Simulation summary

With rev-vdW-DF2, we obtain for SiHCl2 adsorbed on CsCl-type RuSi(110) with Ru/Si termination a shortest interfacial Si–Ru bond, adsorbate Si to surface Ru of 2.37 Å, a shortest interfacial H–Ru bond, adsorbate H to surface Ru of 1.71 Å, a Cl-Si bond length of the adsorbed species of 2.09 Å and a Si-H bond length of the adsorbed species of 1.76 Å.